Computed values

Task: estimate the r2SCAN result for Cl at a vacancy trap on the Si sublattice of cubic trinickel silicide [Pm$\bar{3}$m] (Cl coordinated by 12 Ni) (remark: not checked against measurements; the small cell strains the interstitial, raising its energy).
Answer: binding energy of interstitial chlorine to the vacancy excluding ZPE (positive for attraction) 5.74 eV and interstitial Cl–vacancy binding energy including zero-point energy (positive = attractive) 5.79 eV

Task: estimate the RPBE on rescaled r²SCAN geometries result for Cl at a vacancy trap on the V sublattice of hexagonal vanadium aluminum carbide [P6$_3$/mmc] (Cl coordinated by 3 V, one Al displaced from its lattice site onto the V sublattice) (remark: not checked against measurements).
Answer: binding energy of interstitial chlorine to the vacancy excluding ZPE (positive for attraction) 3.49 eV and zero-point-corrected vacancy binding energy E$_{bind}$ of interstitial Cl (ZPE from r2SCAN, positive when binding is favorable) 3.50 eV

Task: estimate the r2SCAN result for Cl at a vacancy trap on the C sublattice of cubic hafnium carbide [Fm$\bar{3}$m] (Cl coordinated by 6 Hf) (remark: not checked against measurements).
Answer: binding energy of interstitial chlorine to the vacancy excluding ZPE (positive for attraction) 5.32 eV and interstitial Cl–vacancy binding energy including zero-point energy (positive = attractive) 5.32 eV

Q: What does r2SCAN give for Cl at a vacancy trap on the Mo sublattice of orthorhombic dimolybdenum carbide [Pbcn] (Cl coordinated by 3 Mo and 4 C, host C displaced from the lattice sites) (remark: not checked against measurements; the lowest interstitial has a host atom off its site, which may take a high barrier to reach; in the undisturbed crystal it would dissolve less, bind to vacancies more strongly and perhaps move faster)?
A: The binding energy of interstitial chlorine to the vacancy excluding ZPE (positive for attraction) is 4.01 eV and the interstitial Cl–vacancy binding energy including zero-point energy (positive = attractive) is 4.01 eV.